First-principles data

ωB97M-V//ωB97X-D3(BJ) gives the gas-phase EI fragmentation pathway TaOI + e⁻ → TaO + I⁺ + 2e⁻ (remark: not checked against measurements; includes a large, rough spin-orbit shift; a ground state's spin is unsure) a thermochemical onset at 0 K of 13.06 eV.

ωB97M-V//ωB97X-D3(BJ) gives the gas-phase dissociative electron attachment e⁻ + Si(NMe2)3(OH) → Si(NMe2)2(OH) + NMe2⁻ (remark: not checked against measurements) a thermochemical onset at 0 K of 3.89 eV.

PBE0-D3(BJ)//ωB97X-D3(BJ) predicts that the gas-phase ion-pair formation e⁻ + AlH2(hmds) → AlH(hmds)⁺ (rearranged) + H⁻ + e⁻ (hmds: bis(trimethylsilyl)amido) (remark: not checked against measurements) has a thermochemical onset at 0 K of 8.41 eV.

ωB97M-V//ωB97X-D3(BJ) predicts that dissociative electron attachment to gas-phase TiH$_{2}$Cl$_{2}$ yielding Cl⁻ and TiH$_{2}$Cl (remark: not checked against measurements) has a thermochemical onset at 0 K of 0.63 eV.